DFT results

Compound  Symmetry  System  Functional  Cell volume per atom [A^3/atom]
Cu5Sn  Cmmm, no. 65  pressurized to 16 GPa  DFT-PBEsol  11.9
Na3Cu3P2Se2S6  P1, no. 1  -  DFT-r2SCAN  20.9